Computed values

HfO2/SiO2 on Si0.75Ge0.25(001) strained to Si, Si atom (bonded to 3 Si at 2.36 to 2.39 Å and 1 Ge at 2.48 Å; 3.7 Å from the defect's centre; 7.4 Å into the Si0.75Ge0.25 from the Si0.75Ge0.25/SiO2 interface at the channel's upper face) at a Si vacancy (charge -1; spin moment 1 μB; 7.3 Å into the Si0.75Ge0.25 from the Si0.75Ge0.25/SiO2 interface at the channel's upper face) in a stack / PBEsol ΔSCF on HSE06 geometries (remark: atoms' shifts narrowly missed their lab check; one small model of the interface; the alloy is an ordered stand-in; the frozen core made Si's shifts 12% too large in test molecules) / Si 2p binding-energy shift excluding final-state screening, vs. the same atom with no defect -0.25 eV / Si 2p chemical shift due to final-state effects, relative to the same atom in the defect-free system -0.09 eV
diamond cubic Si (Fd-3m), Sn on Si's site next to Te on Si's site, charge 0, atom: Si with 3 Si at 2.33 to 2.34 Å and 1 Te at 2.63 Å, 2.6 Å from the defect / r2SCAN ΔSCF (remark: such values missed their lab check; one k-point can split like atoms by about 0.3 eV; the frozen core may make Si's shifts 10 to 20% too large) / initial-state contribution to the Si 2p core-level shift relative to the perfect crystal 0.62 eV
nitrided SiO2 on the polar faces of 4H-SiC, Si atom (bonded to 4 O at 1.59 to 1.66 Å; 2.4 Å from the defect's centre; 3.1 Å into the amorphous SiO2 from the interface at the C face (000-1) of 4H-SiC) at an O vacancy (charge +1; spin moment 1 μB; 5.4 Å into the amorphous SiO2 from the interface at the C face (000-1) of 4H-SiC) in a stack / PBEsol ΔSCF on HSE06 geometries (remark: atoms' shifts narrowly missed their lab check; one small model of the interface; the carrier is trapped on other atoms nearby; the frozen core made Si's shifts 12% too large in test molecules) / Si 2p binding-energy shift excluding final-state screening, vs. the same atom with no defect 0.14 eV / Si 2p chemical shift due to final-state effects, relative to the same atom in the defect-free system -0.08 eV